MoIrCo2 (space group P4/mmm), neutral Ir-on-Mo antisite, 32-atom cell, from the pure elements by MACE-MPA-0 (machine-learned potential) -> formation energy 0.94 eV
Ca$_2$Zn$_3$(100) (space group Immm), 6.6 Å thin film by BLYP -> density of states within about 0.2 eV of the Fermi level 0.616 states/eV per atom